Computed values

According to PBE, ordered W0.25Mo0.75S2 (space group P-6m2) (-1% biaxial strain in the (0001) plane) has a theoretical minimum vertical band gap of 1.722 eV.